DFT results

crystal, symmetry, system, method, remark, result
(0001) face of β-Si3N4 with 6.0 × 10¹⁴ OH/cm² and 6.0 × 10¹⁴ NH/cm², -, "recoil ejection of NH from the surface, center-of-mass impulse on NH along the outward normal, with its N atom 1.35 Å below the highest atom and 2 N-Si bonds to the substrate, cell area 1.50 nm², T = 0 K", DFT-r2SCAN, not checked against measurements, frozen-fragment dissociation energy for loss of neutral NH 7.55 eV
"amorphous MoO3 with an OH density of 4.1 nm⁻², as a model of native Mo oxide", -, "reaction O-H* + MoO2Cl2 → O-MoO2Cl* + HCl at a full inhibitor layer of aniline (bound by aniline + OH* → C6H6N* + H2O; 2.7 per nm²), less one molecule per cell,, 10 Pa gas pressure, 1.46 nm² cell", transition-state theory on rev-vdW-DF2//r2SCAN+rVV10, "not checked against measurements; a structure isn't fully relaxed; from a constrained structure, not a true saddle; one patch of a glass that a learned potential made; with estimated vibrations", "log₁₀ of the net reaction rate per surface site (s⁻¹) at 250 °C, side reactions ignored 0.3; log₁₀ of the net reaction rate per surface site (s⁻¹) at 400 °C, side reactions ignored 0.2; log₁₀ of the net reaction rate per surface site (s⁻¹) at 550 °C, side reactions ignored 0.2"
ordered Hf0.5Zr0.5O2, Pc, "C_O-Vac_O pair, polar orthorhombic phase, Hf and Zr in alternate (001) planes, charge +1, spin 1/2, on the O site with 2 Hf and 2 Zr at a mean 2.19 Å and the O site with 2 Hf and 2 Zr at a mean 2.19 Å, about C1 symmetry, nucleus: Zr with 6 O at 2.06 to 2.28 Å and 1 C at 2.32 Å, 2.32 Å from the atom with the most spin", PBEsol on HSE06 geometries, this charge is never the stable one, quadrupolar coupling constant of ⁹¹Zr -13.7 MHz; local spin population from Voronoi analysis 0.052 electrons
gas-phase dissociative ionization e⁻ + MoOCl(NMe2) → MoCl(NMe2)⁺ + O + 2 e⁻, -, -, B2GP-PLYP-D3(BJ)//ωB97X-D3(BJ), not checked against measurements; a ground state's spin is unsure, 0 K thermochemical limit for the reaction 13.61 eV
oxidative attack of aqueous peroxyacetic acid on the Ge–Si bond of the Ge(OSiH3)3-SiH3 cluster used to model SiGe below its native oxide, -, "explicit solvation by 3 extra waters, 1 molar etchant, oxidation in more than one elementary step", PBE0-D3(BJ)/SMD//B3LYP-D4, this method missed its lab check, "relative Gibbs energy of the pre-reactive complex (25 °C, separated reactants as zero) 21.5 kJ/mol; Gibbs free energy of the first intermediate (bond intact) relative to the separated reactants at 25 °C 26.7 kJ/mol; G(TS2) − G(separated reactants) for Ge–Si bond breaking with H transfer at 25 °C 30.3 kJ/mol; G_rel of Int2 (bond cleaved without replacement, T = 25 °C, isolated reactants as zero) -0.1 kJ/mol; Gibbs energy of the third transition state relative to the separated reactants (2 Ge-O bonds form and O-O breaks, 25 °C) 44.5 kJ/mol; Gibbs energy ΔG of the post-reactive complex relative to the reactants at infinite separation (25 °C) -396.6 kJ/mol"
isolated neutral Fe–Bi atom pair, -, lowest-energy electronic solution found, scalar-relativistic r2SCAN, -, HOMO energy at 2.4 Å -4.72 eV
gaseous MoCpCl(CO)2⁺, -, "doublet, cation of: dicarbonylchloro(cyclopentadienyl)molybdenum", ωB97X-D3(BJ), -, shortest central atom–ligand distance d(Mo–C) 2.045 Å; longest center-to-ligand Mo–C distance 2.354 Å; molybdenum–chlorine distance 2.228 Å; C–Mo–C valence angle 85 °; minimum C-Mo-Cl angle 101 °; ∠(C–Mo–Cl)_max 102 °
one Nb atom on a free-standing trigonal-prismatic (1H) MoSe2 monolayer lacking one Se atom in the upper face and the Se atom directly beneath it, -, -, RPBE on r2SCAN+rVV10 geometries, not checked against measurements; leaving the opening costs more, trans-sheet penetration energy barrier measured from the as-landed position 2.33 eV
HfSi, Pnma, "(101) surface, outer planes as cut: Hf/Hf/HfSi/Si at depths of 0.0/0.4/1.5/1.9 Å, axes: 6.9 × 3.8 × 5.2 Å", rev-vdW-DF2, not checked against measurements, specific surface energy (at mid-range chemical potentials) 2.94 J m-2; specific surface energy (Si-poor limit) 2.74 J m-2; specific surface energy (Si-rich limit) 3.13 J m-2
gaseous CF3COF⁺, -, "doublet, cation of: trifluoroacetyl fluoride", ωB97X-D3(BJ), -, lowest Hirshfeld partial charge on any F atom 0.06 e; maximum Hirshfeld partial charge among the F atoms 0.11 e; per-atom C Hirshfeld charge 0.35 e; Hirshfeld charge on O 0.02 e; lowest Hirshfeld atomic spin density among the F atoms 0.06; maximum Hirshfeld spin population ρs(F) 0.09
gaseous Si(vinyl)Cl3, -, name: trichloro(vinyl)silane, CCSD(T)//ωB97X-D3(BJ), not checked against measurements, first vertical ionization energy 11.01 eV; first adiabatic ionization energy 10.32 eV; adiabatic EA 0.28 eV; anion vertical electron detachment energy (VEDE) 2.45 eV
H-terminated Ge(100)-(2×1) with one H per dimer atom, -, "reaction Ge-H* + BCl3 → Ge-BCl2* + HCl (ligand exchange on a hydrogen-ended surface), surface supercell of 1.28 nm²", RPBE//r2SCAN+rVV10, not checked against measurements, "pre-reaction adsorption energy, negative when bound 0.49 eV; ΔE_rxn from the separated reactants to the separated products 0.74 eV; reaction energy to the adsorbed product state, referenced to the separated reactants, before desorption 0.90 eV; energy cost of desorbing the gaseous product from the surface -0.15 eV"